Calculated properties

[vdW-DF] ordered Hf0.5Zr1.5Pt2AlBi in C2, No. 5 (remark: doubtful: it includes the strain energy of another functional's geometry): ΔE_mix vs. I-42d Zr2Pt2AlBi and I-42d Hf2Pt2AlBi = -0.448 meV atom⁻¹